Simulation summary

Calculations on one H2S molecule on free-standing monolayer h-BN with a triangular nine-atom hole (six B and three N) whose 9 rim atoms each carry one H with r2SCAN+rVV10 (remark: r2SCAN+rVV10 missed its lab check on the few such cases measured; only a gas that has settled in a well meets a barrier) yield an energy relative to the free gas (at the transition state for passing through) of -0.008 eV. With HSE06-D3(BJ) on r2SCAN+rVV10 geometries, we obtain for one HF molecule on free-standing graphene with a divacancy whose 4 rim atoms are replaced by O (remark: r2SCAN+rVV10 missed its lab check on the few such cases measured; partly strain, at r2SCAN+rVV10's lattice constant) an energy relative to the free gas (at the transition state for passing through) of 3.22 eV and a barrier to pass through the sheet from its physisorption well of 3.50 eV.